Calculated properties

We ran r2SCAN+U+rVV10 on the (210) facet of CuCOPF$_6$ [P2$_1$3, no. 198] and found that its surface energy is 0.1 J/m².

We ran r2SCAN meta-GGA on the (100) facet of sulvanite-type NbCu$_3$Te$_4$ (remark: may be polar) and found that its surface energy is 0.5 J/m².